Formula; Case; Functional; Remark; Energy barrier relative to the adsorbed reactants [eV]; TS energy relative to isolated reactants [eV]; Transition-state energy relative to the adsorbed products [eV]; Maximum rise in energy from any state to a later one on the full reaction and desorption profile [eV]
α-cristobalite SiO₂(101) with a single-silanol density of 4.9 nm⁻²; "reaction O-Ti(OMe)3* + H2O → O-Ti(OH)(OMe)2* + MeOH (co-reactant's ligand exchange; following O-H* + Ti(OMe)4 → O-Ti(OMe)3* + MeOH; the grafted Ti is bonded to one O and one OH of the surface), in-plane supercell area of 1.63 nm²"; RPBE//r2SCAN+rVV10; r2SCAN+rVV10 missed its lab check on barriers; 0.27; -0.02; 0.23; 0.27